{"compound": "amorphous oxide of Ga and Zn in the atomic ratio 2:1", "system": "O atom (bonded to 3 Ga and 1 Zn; to 2 Ga and 1 Zn without the defect; 3.88 Å from the defect) at interstitial H (charge -1; as a hydroxyl; nearest metals Ga at 2.5 Å, Ga at 2.7 Å, Ga at 3.1 Å, Ga at 3.3 Å and Ga at 3.3 Å)", "method": "HSE06 on r2SCAN geometries", "remark": "such values missed their lab check; a learned potential made the glass; metals trap two of the electrons; includes a lasting rearrangement of the glass; the sign means little, as η is near 1", "quadrupole coupling C_Q of ¹⁷O [MHz]": -3.19}
{"compound": "single Zr atom inserted into an amorphous SiCN:H network with 39 at.% H", "system": "defect charge +2, EF at mid-gap, mean over cells (lowest-energy site in each)", "method": "DD-PBE0 on r2SCAN geometries", "remark": "not checked against measurements; the glass is a bond-switching model", "solution energy (against a free Zr atom) [eV]": -3.80}
{"compound": "nickel monoaluminide (NiAl)", "space_group": "Pm3̄m", "system": "Cr diffusion via vacancies, substitutional on the Ni site, paired with V_Ni", "method": "optB86b-vdW on r2SCAN geometries", "magnetic moment of Cr (in the lowest state) [μB]": 2.32}
{"compound": "reaction Cu(hfac)(vtms)(g) + 2 Al(C2H5)3(g) → CuAl2(s) + vtms(g) + 3/5 CHCCHCCF2(g) + 6 C2H4(g) + 2 CO(g) + 1/2 H2(g) + 24/5 HF(g)", "system": "hfac: hexafluoroacetylacetonate, vtms: vinyltrimethylsilane, SiC5H12", "method": "RPBE//rev-vdW-DF2", "remark": "this method missed its lab check, putting depositions too far uphill", "electronic reaction energy [eV]": 5.18, "reaction free energy with each gas at 1 bar (200 °C) [eV]": -4.06, "reaction free energy with each gas at 1 bar (300 °C) [eV]": -5.80, "reaction free energy with each gas at 1 bar (400 °C) [eV]": -7.53}
{"compound": "CH3C(C)(CH2)NH2 adsorbed on Pt(111)", "method": "rev-vdW-DF2", "net Bader charge on the adsorbate [e]": 0.03, "work function change on adsorption (one adsorbate per 1.29 nm²) [eV]": -1.22, "highest harmonic wavenumber of the adsorbate [cm-1]": 3396}
{"compound": "Hf₂Si₂O₅N₂ (amorphous)", "system": "reaction Si-N + HCl → Si-Cl + H-N of one molecule with one Si-N bond, one site selected as typical, initial bond length 1.72 Å, attacked Si linked to 2 O and 2 N, leaving-group N to 3 Si at 109° and 128° to the bond being broken", "method": "PBE0-D3(BJ) on r2SCAN+rVV10 geometries", "remark": "barely checked against measurements; a learned potential made the glass; other bonds change too; probably about 0.2 eV too low, to judge by coupled cluster on molecules; the search is unsure in glasses with a metal; the attacked bond doesn't fully break", "transition-state energy (relative to the free gas and the empty glass) [eV]": 2.04}
{"compound": "clean Al(111)", "system": "reaction SiH2Cl2 → SiH2Cl* + Cl* (dissociative adsorption), surface cell area 1.10 nm²", "method": "rev-vdW-DF2//r2SCAN+rVV10", "remark": "not checked against measurements", "adsorption energy before reaction (negative if bound) [eV]": -0.84, "reaction energy (from the separated reactants to the product) [eV]": -0.72, "reaction energy (from the separated reactants to the product, at the best site found) [eV]": -0.96}
{"compound": "β-Si3N4", "space_group": "P63/m", "system": "Ge on Si's site next to Hf on Si's site, net spin 0 μB at charge 0 and 1 μB at charge -1", "method": "DD-r2SCAN", "remark": "one charge is never the lowest (negative U); the pair isn't bound at some charges; such barriers missed their lab check, and real ones can be far lower", "classical capture barrier from the configuration-coordinate curves (electron capture at charge 0) [eV]": 0.26, "Marcus capture barrier (electron capture at charge 0) [eV]": 0.10}
{"compound": "AlN(0001) with 3/4 ML of F (1 ML = one per top-layer Al atom)", "system": "N atom (bonded to 2 H and C, and to Al of the surface; donating 2 H bonds to F) of intact adsorbed aniline, at a coverage of 1.00/nm²", "method": "r2SCAN on r2SCAN+rVV10 geometries", "remark": "the slab has an unscreened polarization field; a bond of the surface opens", "Bader charge of N (ground state) [e]": -1.47, "Bader charge of N (with the core hole, counting its charge) [e]": -1.40, "adsorbate's gain of Bader electrons with the core hole (which overstates the charge transfer)": 0.18}
{"compound": "beta-PbF₂ (111)", "system": "ligand transfer F* + Si(CH3)4 → CH3* + SiF(CH3)3, which hands CH3 to a top Pb atom (originally bonded to 7 F), surface unit cell of 1.35 nm²", "method": "rev-vdW-DF2//r2SCAN+rVV10", "remark": "not checked against measurements; a surface atom is also pulled from its site; may include a rearrangement of the surface", "reaction energy (from the separated reactants to the separated products) [eV]": 1.05, "reaction energy (from the separated reactants to the adsorbed products, before desorption) [eV]": 0.51, "desorption energy of the gaseous product [eV]": 0.54}
{"compound": "(CH₃)₃CNH₂* on I-precovered Mo(110), 5.3 I nm⁻²", "system": "1.12 nm² surface supercell", "method": "rev-vdW-DF2", "net Bader charge on the adsorbate [e]": -0.01, "work function change on adsorption [eV]": -0.45, "highest harmonic wavenumber of the adsorbate [cm-1]": 3309}
{"compound": "Mg1 O2 Zn1", "space_group": "Pmc2₁", "system": "Er_{Zn} defect, chemically ordered alloy", "method": "HSE06 + a hydrogenic model with r2SCAN's band mass", "remark": "the host's gap may be too narrow; this method missed its lab check; 4f levels left out", "transition level above valence band (+1/0) [eV]": 3.78, "transition level below conduction band (+1/0) [eV]": 0.08}